## SrAg₂Zn₂ (I4/mmm)
HSE06 hybrid DFT results
remark: doubtful: it relaxed to a cell whose proportions differ from the given one's by over 8%; without LO-TO splitting
top zone-centre optical mode: 160 cm^-1

## CsRbK2Cd4As4 (C2/m), -1.2% uniaxial strain along [001]
DFT (PBEsol) results
remark: without LO-TO splitting
top zone-centre optical mode: 207 cm^-1

## Y₂AlGaW₂O₁₂ (P3̄), same cell size and shape as Sc₂AlGaW₂O₁₂
r2SCAN meta-GGA results
remark: without LO-TO splitting
top zone-centre optical mode: 921 cm^-1

## 4H-stannic selenide (P6₃mc)
BEEF-vdW results
remark: without LO-TO splitting
top zone-centre optical mode: 242 cm^-1

## NbAsP (C2/m), sheared by +2.4% between the [001] and [010] axes
SevenNet-0 (machine-learned potential) results
remark: without LO-TO splitting
top zone-centre optical mode: 287 cm^-1

## InGa3PAs3 (R3m)
GAM results
remark: without LO-TO splitting
top zone-centre optical mode: 315 cm^-1

## tungsten digermanide (I4/mmm)
HSE06 hybrid DFT results
remark: without LO-TO splitting
top zone-centre optical mode: 283 cm^-1

## TiSi₃O₈ (C2/m)
DFT (PBEsol) results
remark: without LO-TO splitting
top zone-centre optical mode: 883 cm^-1